Calculated properties

r²SCAN run on low-density a-InGaZnO4 model with ρ = 5.24 g·cm⁻³, O vacancy (charge +1; the missing O was bonded to 2 Ga and 1 Zn; nearest metals Ga at 1.8 Å, Ga at 1.8 Å, Zn at 2.2 Å, Ga at 3.2 Å and In at 3.4 Å) (remark: not checked against measurements; a learned potential made the glass; this form is never the stable one in HSE06) finished: standard deviation of the whole ESR pattern from In, Ga and H hyperfine splittings = 54.2 mT, standard deviation of the whole ESR pattern from In, Ga and H hyperfine splittings (without the nucleus that adds most) = 22.6 mT, participation ratio of the spin (as a share of a cell of about 170 atoms) = 0.052